DFT results

HfSe2IBr (space group P-1) by r2SCAN+rVV10 → energy above hull 17 meV/atom, cohesive energy 4.11 eV/atom, density 6.10 g/cm³, formation energy with spin-orbit coupling -1.091 eV/atom
Li3TlTiS4 (space group P-43m) by r2SCAN+rVV10 → energy above hull 75 meV/atom, cohesive energy 4.01 eV/atom, density 2.97 g/cm³, formation energy with spin-orbit coupling -1.276 eV/atom
Sr6ZnOs2O12 (space group C2/m) by DFT (r2SCAN) → magnetic moment 0.00 μB/atom
NiSe2Br (space group C2/m) by r2SCAN+rVV10 → interband ε2 (0.5 eV) 12, interband ε2 (0.75 eV) 15, interband ε2 (1 eV) 15, interband ε2 (1.25 eV) 18, interband ε2 (1.5 eV) 20, interband ε2 (2 eV) 15